{"compound": "InGaSe2", "system": "sheet", "method": "PBE", "remark": "doubtful", "E_vac − E_CBM [eV]": 4.30}
{"compound": "CdCl₂", "system": "two-dimensional structure", "method": "PBE0@PBE", "E_vac − E_CBM [eV]": 3.13}
{"compound": "GeBi2Te4", "system": "sheet", "method": "PBEsol", "E_vac − E_CBM [eV]": 4.25}
{"compound": "WS₂", "system": "two-dimensional structure, +4.5% uniaxial strain along a shortest lattice vector, other dimensions held", "method": "PBE", "E_vac − E_CBM [eV]": 4.26}
{"compound": "MoWS₄", "system": "two-dimensional structure, -1% biaxial strain in its plane", "method": "PBE", "E_vac − E_CBM [eV]": 3.93}
{"compound": "MoWO₆", "system": "two-dimensional structure", "method": "LDA", "remark": "doubtful", "E_vac − E_CBM [eV]": 8.15}
{"compound": "InSbTe₃", "system": "two-dimensional structure, -1% uniaxial strain along a shortest lattice vector", "method": "PBE", "remark": "doubtful: the cells may differ in a second way, such as a distortion that only some of them made, so their differences needn't come from the stated change", "E_vac − E_CBM [eV]": 4.58}
{"compound": "Pb2SSe", "system": "sheet, +2% uniaxial strain in its plane, at right angles to a shortest lattice vector, other dimensions held", "method": "HSE06@PBE", "remark": "doubtful", "E_vac − E_CBM [eV]": 2.92}
{"compound": "MoSeTe", "system": "sheet", "method": "LDA", "remark": "doubtful", "E_vac − E_CBM [eV]": 4.35}
{"compound": "AlCl3", "system": "sheet, +2% biaxial strain in its plane", "method": "HSE06@PBE", "E_vac − E_CBM [eV]": 1.98}
{"compound": "Sb₂STe₂", "system": "two-dimensional structure, +1.5% biaxial strain in its plane", "method": "PBE+D2", "remark": "doubtful: the k-points may have missed a band edge, or a crossing of bands", "E_vac − E_CBM [eV]": 4.95}
{"compound": "BiAsSe₂Te", "system": "two-dimensional structure", "method": "PBE", "E_vac − E_CBM [eV]": 4.95}
{"compound": "WTe₂", "system": "two-dimensional structure, -0.5% biaxial strain in its plane", "method": "PBEsol", "E_vac − E_CBM [eV]": 3.47}
{"compound": "PbSe", "system": "two-dimensional structure", "method": "PBEsol", "E_vac − E_CBM [eV]": 3.29}
{"compound": "Ga₂Te₂ClI", "system": "two-dimensional structure, +1.5% biaxial strain in its plane", "method": "rSCAN", "remark": "doubtful", "E_vac − E_CBM [eV]": 4.46}
{"compound": "WMoTe4", "system": "sheet", "method": "LDA", "E_vac − E_CBM [eV]": 3.86}